Calculated properties

| formula | space group | system | experimental value | functional | result |
|---|---|---|---|---|---|
| Y2ScGaN4 | I4/mmm | - | - | SevenNet-l3i5 (machine-learned potential) | elastic modulus C44 102.3 GPa |
| rhombohedral RhPt | R-3m | shear strain of +3.6% between the [1-100] and [11-20] directions | - | DFT (PBEsol) | mean nearest-neighbor separation 2.683 Å; minimum first-shell coordination distance d_min of Rh 2.683 Å; longest Rh bond length in the first coordination shell 2.768 Å |
| monoclinic ordered CuGeSe1.5Te0.5 | Pm | at the lattice parameters of Sn2Ge2Se3Te | - | rev-vdW-DF2 | electronic DOS in a window of about ±0.2 eV centered on the Fermi energy 0.511 states/eV per atom |
| hexagonal YAg3Si2 | P6/mmm | - | - | DFT-LDA | electronic DOS in a window of about ±0.2 eV centered on the Fermi energy 0.406 states/eV per atom |
| orthorhombic ZrSi2O6 | C222 | (001) biaxial strain, ε = +4.5% | - | CHGNet 0.3.0 (machine-learned potential) | average volume per atom 17.9 Å3/atom |
| GeC | - | sheet, -0.8% uniaxial strain along a shortest lattice vector | - | DFT (PBEsol) | mean nearest-neighbor separation 1.861 Å; out-of-plane distance between the outermost atoms 0.000 Å; minimum first-shell coordination distance d_min of Ge 1.861 Å; longest Ge bond length in the first coordination shell 1.866 Å; resulting in-plane strain in the transverse direction 0.277 % |
| zincblende MgO | - | - | MgO (Fm-3m): Poisson's ratio = 0.18 (298 K); MgO (cubic, Fm-3m): Young's modulus = 300 GPa (polycrystal, 293 K); MgO (periclase, Fm-3m): shear modulus = 129.4 GPa (298 K, Voigt-Reuss-Hill average) | rigid-ion Morse (force field) | G_VRH 29.96 GPa; VRH Young's modulus 83.04 GPa; elastic modulus C11 135.6 GPa; elastic modulus C12 114.2 GPa; elastic modulus C44 57.88 GPa; VRH Poisson's ratio 0.386 |
| tetragonal ordered LiI0.5Br0.5 | P4/mmm | - | - | r2SCAN meta-GGA | elastic modulus C33 43.02 GPa; elastic modulus C44 16.77 GPa; VRH Poisson's ratio 0.232; vL (polycrystal) 3.436 km/s; speed of sound (shear waves, polycrystal) 2.030 km/s; elastic-constant Debye temperature TD 231.2 K |